Task: estimate the DFT-PBEsol result for half-Heusler lithium zinc arsenide.
Answer: incompressibility 60 GPa